Computed values

We ran r²SCAN on MnFeGe$_4$ in Cm, #8 and found that its cell volume per atom is 15.5 Å^3/atom.